| formula | symmetry | system | method | remark | result |
|---|---|---|---|---|---|
| freestanding (011)-oriented ZrO₂ thin film 10 cation layers thick, cut from the ferroelectric orthorhombic Pca2_1 phase | - | polar axis c, bare, faces named by its polarization as cut | one-shot HSE06 on r2SCAN+rVV10 orbitals and geometries | not checked against measurements; the film left that phase as it relaxed, and what it became depends on the search; the k-mesh can miss a band edge | ionisation energy (polarization's positive face) 6.94 eV; ionisation energy (polarization's negative face) 6.94 eV; electron affinity (polarization's positive face) 1.61 eV; electron affinity (polarization's negative face) 1.61 eV; calculated band gap (counting any surface states) 5.3 eV |
| single gas-phase pair of neutral F and Mg atoms | - | lowest electronic state found, positive if the Mg end is positive | scalar-relativistic r2SCAN | - | dipole moment (0.9 Å apart) -1.62 D; dipole moment (1 Å apart) 0.48 D; dipole moment (1.1 Å apart) 0.91 D; dipole moment (1.2 Å apart) 1.15 D; dipole moment (1.3 Å apart) 1.43 D; dipole moment (1.4 Å apart) 1.74 D |
| Zr₆PtSb₂ | P6̄2m | r2SCAN structure | r2SCAN + SOC + Boltzmann transport with a constant mean free path | the same calculation in r2SCAN missed its lab check; so anisotropic that a polycrystal's value can lie far from the mean | apparent carrier density from the size of the mean Hall coefficient at 295 K 0.875 ×10²² cm⁻³ |
| amorphous In-Ga-Zn oxide (In:Ga:Zn = 5:1:3) | - | In atom (bonded to 6 O; 3.76 Å from the defect) at interstitial H (charge -1; as H on metal; nearest metals Zn at 1.7 Å, In at 2.0 Å, In at 3.0 Å, Zn at 3.1 Å and In at 3.5 Å) | r2SCAN | not checked against measurements; a learned potential made the glass; usually not the lowest form at this charge; without the cell's charged background, about 0.2 eV higher per unit of positive charge; with the core hole its sign may differ | initial-state In 1s binding-energy shift (relative to its element's mean in the defect-free film) -0.42 eV; initial-state In 1s binding-energy shift (relative to the same atom without the defect) -0.41 eV |
| gaseous Mo(NtBu)2I2 | - | - | PBE0-D3(BJ) | - | Mo-N distance (centre to ligand) 1.711 Å; Mo-I distance (centre to ligand) 2.642 Å; intrinsic atomic orbital charge on the central Mo 1.08 e; Bader charge on the central Mo 1.93 e |
| gas-phase reaction SiH3Br → SiH3 + Br | - | - | a collision-limit estimate on r2SCAN-D4//PBE0-D3(BJ) with Lindemann falloff | not checked against measurements | log10 of an upper bound on the rate constant in s⁻¹ (300 °C, in 100 Pa of N2) -20.0 |
| SiBr on Si-terminated tetragonal MoSi₂(112) | - | - | rev-vdW-DF2 | the surface itself rearranges | net Bader charge on the adsorbate -0.16 e; work function change on adsorption (one adsorbate per 1.24 nm²) 0.17 eV; highest harmonic wavenumber of the adsorbate 433 cm-1 |
| Ti-substituted wurtzite Al₀.₆₇Sc₀.₃₃N (cation-site fraction 18.8%) with compensating cation vacancies (cation-site fraction 6.25%) | - | stress-free, one quasi-random Al20Sc16Ti9N48 cell, single domain | r2SCAN+rVV10 | - | clamped-ion piezoelectric constant e33 -0.04 C/m²; internal-strain part of the piezoelectric constant e33 6.39 C/m²; clamped-ion elastic constant C33 345 GPa |
| clean Si(001)-(2×1) with one subsurface As atom just below the reaction site | - | reaction GeH4(g) → GeH3* + H* (dissociative adsorption) at the two atoms of one dimer (bare Si and bare Si), 2.36 nm² cell | HSE06-D3(BJ)//r2SCAN+rVV10 | r2SCAN+rVV10 missed its lab check on barriers; its electronic state is in doubt | activation barrier (from the adsorbed state) 0.48 eV; transition-state energy (relative to the separated reactants) -0.04 eV; reverse barrier 2.19 eV; overall barrier (largest rise from any state to a later one) 0.48 eV |
| amorphous HfO₂ with 6.7 OH per 100 Å² of surface | - | reaction O-H* + HfCp(NMe2)3 → O-Hf(C5H5)(NMe2)2* + HNMe2 (HfCp(NMe2)3 = (cyclopentadienyl)tris(dimethylamido)hafnium) at a full inhibitor layer of butanethiol (bound by BuSH + OH* → C4H9S* + H2O; 3.3 per nm²), less one molecule per cell,, 1.19 nm² cell | r2SCAN+rVV10 | not checked against measurements; one patch of a glass that a learned potential made; the separated products may be too high | reaction energy (from the separated reactants to the separated products) -1.36 eV |
| reactant adduct in the vapor-phase ligand-exchange step MoF₆ + AlI₃ → MoF₅I + AlFI₂ | - | singlet | ωB97X-D3(BJ) | - | Mo-F distance (bond that the reaction breaks) 1.93 Å; Mo-F Mayer bond order (bond that the reaction breaks) 0.55; Al-I distance (bond that the reaction breaks) 2.46 Å; Al-I Mayer bond order (bond that the reaction breaks) 1.18; Mo-I distance (bond that the reaction forms) 4.38 Å; Mo-I Mayer bond order (bond that the reaction forms) 0.03 |
| a-SiO₂ functionalized with OH at 4.1 groups/nm² | - | S atom (in a molecule with no bond to the surface; bonded to H and C; accepting an H bond from O, donating an H bond to O) of intact adsorbed PhSH, coverage 0.69 per nm² | HSE06 ΔSCF on r2SCAN+rVV10 geometries | not checked against measurements; one small patch, and a learned potential made the glass; the surface is metastable, as it has a lower form | core-level S 2p3/2 binding-energy shift (relative to S bonded to H and C in gaseous PhSH) -0.32 eV |
| gaseous C2F4 | - | name: tetrafluoroethylene | CCSD(T)//ωB97X-D3(BJ) | - | vertical ionization energy 10.64 eV; adiabatic ionization energy 10.04 eV |
| gaseous SnH(vinyl) | - | name: hydrido(vinyl)tin | ωB97X-D3(BJ) | - | Hirshfeld charge on the Sn atom 0.31 e; Hirshfeld charge on the lone H on the central Sn -0.14 e; Hirshfeld charge on the vinyl ligand -0.17 e |
| monoclinic (P21/c) ZrO2 with Sc on 3.12% of the cation sites and Ta on 3.12% of the cation sites | - | stress-free, one quasi-random Zr30ScTaO64 cell | PBEsol | not checked against measurements | shortest edge of the pseudocubic cell 5.121 Å; middle edge of the pseudocubic cell 5.203 Å; longest edge of the pseudocubic cell 5.289 Å |
| ZnInGaO₄ | R3m | Ag(Zn) center | HSE06 | - | distance from the Ag atom to its nearest neighbour, O (charge -1) 2.15 Å; displacement of the Ag atom from the lattice site (charge -1) 0.22 Å |